DFT results

V₂Sn [Cmcm] | DFT-LDA (remark: doubtful: the cells may differ in a second way, such as a distortion that only some of them made, so their differences needn't come from the stated change) | formation energy: -0.05 eV/atom
Sb₂OS₂ (antimony oxysulfide) [C2/m] | MACE-MPA-0+D3(BJ) (machine-learned potential) | formation energy: -0.77 eV/atom
Cs3AsO4 [Imm2] | BEEF-vdW | formation energy: -1.72 eV/atom; vs measured: Cs3AsO4 (phase not stated): formation enthalpy -1668.5 kJ/mol (298.15 K)
Ti₃VSe₃Te₅ [P3m1] | r²SCAN+rVV10 | formation energy: -0.80 eV/atom